First-principles data

compound & symmetry & system & theory & result \\
\hline
In2AlP2As & I-4m2 & on the lattice of In2GaP2As & MACE-MPA-0 (machine-learned potential) & shear modulus (Hill average) 30.45 GPa; Young's modulus (Hill average) 79.56 GPa; elastic constant C11 119.3 GPa; elastic constant C12 30.01 GPa; elastic constant C13 54.98 GPa; elastic constant C33 98.33 GPa \\
Ti3Hf2C2N3 & Imm2 & +2% biaxial strain in the (001) plane & PBEsol & density of states within about 0.2 eV of the Fermi level 0.344 states/eV per atom \\
TaVS5 & P2/m & - & r2SCAN & density of states within about 0.4 eV of the Fermi level 0.365 states/eV per atom \\
La2Ni4Zn3Ge3 & P6/mmm & +2.4% biaxial strain in the (0001) plane & PBEsol & lattice constant a 5.408 Å; lattice constant c 7.784 Å; density 7.806 g/cm³; mean distance to the nearest neighbour 2.596 Å; shortest distance from Zn to its first shell of neighbours 2.507 Å; longest distance from Zn to its first shell of neighbours 2.704 Å \\